Simulation summary

When HCOO* dissociation to CO2* + H* on F/Rh(111) with 11.9 F atoms/nm² (1.01 nm² cell) is calculated with rev-vdW-DF2 (remark: this method missed its lab check on clean surfaces' barriers; the barrier may be too high, as the path starts above the reactants' lowest state; the saddle is mainly another motion than the bond's breaking), the Ea from the adsorbed reactant is 1.07 eV and the reverse activation energy relative to the separately adsorbed products is 1.55 eV.
When the reaction Mo(N(CH3)2)2* → Mo(N(CH3)2)* + N(CH3)2* on Mo(110) is calculated with rev-vdW-DF2 (remark: this method missed its lab check), the Ea from the adsorbed reactant is 0.98 eV.